formula, symmetry, theory, remark, result
Ge7Si4Sn, "P1, triclinic", DFT (PBEsol), doubtful: the gap is so narrow that the bands may be inverted, hole mass (harmonic mean over directions) 0.088 m_e
ClF2K3, "P-3m1, trigonal", MS1, -, hole mass (harmonic mean over directions) 2.321 m_e
Ca2OS, "R-3m, rhombohedral", PBEsol+D3(BJ), -, hole mass (harmonic mean over directions) 0.596 m_e
Cd2Pb2STe3, "P3m1, trigonal", r2SCAN+SOC, -, hole mass (harmonic mean over directions) 0.328 m_e
LiPdTiTl, "F-43m, cubic", r2SCAN meta-GGA, -, hole mass (harmonic mean over directions) 0.887 m_e
AgBSe2, "Cc, monoclinic", v2-sregTM, -, hole mass (harmonic mean over directions) 0.747 m_e
Br3Cl2In2Tl3, "Cm, monoclinic", optB88-vdW, doubtful, hole mass (harmonic mean over directions) 0.434 m_e
O5SSc2Sr3, "P4/mmm, tetragonal", N12, doubtful, hole mass (harmonic mean over directions) 1.020 m_e
Ca2O3S3, "C2, monoclinic", BEEF-vdW, -, hole mass (harmonic mean over directions) 0.823 m_e; highest zone-centre vibration of the computed cell 741.6 cm⁻¹
BiSSb3Te5, "R3m, rhombohedral", SCAN+rVV10, doubtful: the gap is so narrow that the bands may be inverted, hole mass (harmonic mean over directions) 0.250 m_e
Ga2MgS3Te, "P1, triclinic", DFT-LDA, doubtful, hole mass (harmonic mean over directions) 0.412 m_e
Al7InN5P3, "Pm, monoclinic", HSE06 hybrid DFT, -, hole mass (harmonic mean over directions) 0.470 m_e
ZnCN2 (zinc cyanamide), "R-3m, rhombohedral", PBEsol+D3(BJ), doubtful, hole mass (harmonic mean over directions) 0.826 m_e
SrYInSnO6, R3, r2SCAN meta-GGA, doubtful, hole mass (harmonic mean over directions) 2.595 m_e
YTaO4 (yttrium tantalate), "P4/nbm, tetragonal", EV93, doubtful, hole mass (harmonic mean over directions) 6.507 m_e
AlGa2O7P, "Cm, monoclinic", r2SCAN meta-GGA, doubtful, hole mass (harmonic mean over directions) 2.563 m_e
AgCuCdSnSe3S, P1, HSE06 hybrid DFT, -, hole mass (harmonic mean over directions) 0.258 m_e; energy of mixing from AgCuCdSnSe4 and AgCuCdSnS4 in the I-4 structure 2.182 meV/atom
MgO8P4, "P-1, triclinic", r2SCAN+D3(BJ)-ATM, doubtful, hole mass (harmonic mean over directions) 1.846 m_e
As2CaO6, "C2/m, monoclinic", DFT (PBEsol), -, hole mass (harmonic mean over directions) 2.205 m_e; shear modulus (Hill average) 22.20 GPa; Young's modulus (Hill average) 52.07 GPa; Poisson's ratio (Hill average) 0.173
CsNa2Bi, Fm-3m, SCAN, -, hole mass (harmonic mean over directions) 0.131 m_e
AgCl5K4, "R-3m, rhombohedral", DFT (PBEsol), -, hole mass (harmonic mean over directions) 2.123 m_e; shear modulus (Hill average) 6.22 GPa; Young's modulus (Hill average) 17.16 GPa; elastic constant C11 29.04 GPa; elastic constant C12 24.14 GPa
Sr2SnS3, C2/c, rev-vdW-DF2, doubtful, hole mass (harmonic mean over directions) 0.568 m_e
Al3As2GaSb2, "Pmm2, orthorhombic", DFT-LDA, -, hole mass (harmonic mean over directions) 0.160 m_e; energy of mixing from GaAl3As4 and GaAl3Sb4 in the Pmm2 structure 33.34 meV/atom
Cu4S4Zr, "I-42m, tetragonal", MS-B86bl, -, hole mass (harmonic mean over directions) 1.951 m_e